near-interface V_Ga at Al2O3/Ga-terminated GaAs(001), 3.2 Å into the GaAs from interface 1, the upper cation-terminated (001) face of GaAs against Al2O3, at a site bonded to 4 As / HSE06 (remark: one site in one model; the defect moves or rebonds away from this site; this method missed its lab check) / a_iso (75As, atom with the most spin, q = +2) 666.2 MHz
As replacing Si at a Si dangling bond with two C and one N back bonds near the 4H-SiC(11-20)/nitrided SiO2 interface, 0.7 Å into the 4H-SiC from interface 2 / HSE06 (remark: one site in one model; this method missed its lab check) / a_iso (75As, atom with the most spin, q = -1) 48.6 MHz
an In vacancy near the interface of pseudomorphic In0.5Ga0.5As on InP(001), 0.8 Å into the InP from interface 1, at a site bonded to 2 As + 2 P / HSE06 (remark: one site in one model; this method missed its lab check) / a_iso (75As, atom with the most spin, q = -2) 349.0 MHz
V_Ga near the Al2O3/In0.5Ga0.5As(001) interface with As termination, 2.4 Å into the In0.5Ga0.5As from interface 2, the lower As-terminated (001) face of In0.5Ga0.5As against Al2O3, at a site bonded to 4 As / HSE06 (remark: one site in one model; the defect moves or rebonds away from this site; this method missed its lab check) / a_iso (75As, atom with the most spin, q = 0) 198.6 MHz
Si dangling bond (backed by three N) with the Si replaced by As, near the interface of Si3N4 on the polar faces of GaN, 5.1 Å into the amorphous Si3N4 from interface 2, the N face, (000-1), of GaN against Si3N4 / HSE06 (remark: one site in one model; this method missed its lab check) / a_iso (75As, atom with the most spin, q = -1) -10.5 MHz